DFT results

When chalcopyrite MgGeP2(100) grown on chalcopyrite MgGeAs2(100), lattice match 3 is calculated with r2SCAN+rVV10 with dielectric-dependent hybrid r2SCAN band edges (remark: not checked against measurements), the ΔEv (film relative to the substrate) is -0.47 eV and the ΔEc (film relative to the substrate) is 0.11 eV.
We ran r2SCAN+rVV10 with HSE06 band edges on Pm-3m LaAlO3(110) on R-3 ZnSnF6(01-12) and found that its ΔEv (film relative to the substrate) is 3.05 eV and its ΔEc (film relative to the substrate) is 1.60 eV.
When F-43m HfPdSn(110) on R-3m KDyS2(10-14) is calculated with r2SCAN+rVV10 with HSE06 band edges (remark: 4f levels left out), the ΔEv (film relative to the substrate) is 2.09 eV and the ΔEc (film relative to the substrate) is -0.49 eV.
We ran HSE on F-43m ZnSe(110) on P-4m2 AlInP2(100) [zincblende (110)], fit 3 (remark: this method missed its lab check) and found that its ΔEv (film relative to the substrate) is -0.51 eV and its ΔEc (film relative to the substrate) is -0.34 eV.
We ran r2SCAN+rVV10 with HSE06 band edges on rock-salt NiO(100) grown on SnSe(010) (Cmcm) and found that its ΔEv (film relative to the substrate) is -1.08 eV and its ΔEc (film relative to the substrate) is 3.06 eV.
We ran r2SCAN+rVV10 with HSE06 band edges on rhombohedral CuAlO2(01-12) grown on hexagonal BN(0001) and found that its ΔEv (film relative to the substrate) is 1.02 eV and its ΔEc (film relative to the substrate) is -1.00 eV.
We ran r2SCAN+rVV10 with HSE06 band edges on Pnma SrSnO3(010) on Fm-3m MgO(100) and found that its ΔEv (film relative to the substrate) is -0.18 eV and its ΔEc (film relative to the substrate) is -3.30 eV.
We ran r2SCAN+rVV10 with HSE06 band edges on rutile-type CoF2(100) grown on cubic BeSe(110) and found that its ΔEv (film relative to the substrate) is -2.57 eV and its ΔEc (film relative to the substrate) is -0.94 eV.